{"compound": "Pd8Ga", "space_group": "I4/mmm", "method": "r²SCAN", "formation energy [eV atom⁻¹]": -0.22}
{"compound": "HfMgZn6", "space_group": "Amm2", "method": "r²SCAN", "formation energy [eV atom⁻¹]": -0.15}
{"compound": "GeNa2O6Os", "space_group": "P1", "method": "r²SCAN", "formation energy [eV atom⁻¹]": -1.60}
{"compound": "Cu6Pd5Pt", "space_group": "Cmmm", "method": "r²SCAN", "formation energy [eV atom⁻¹]": -0.13}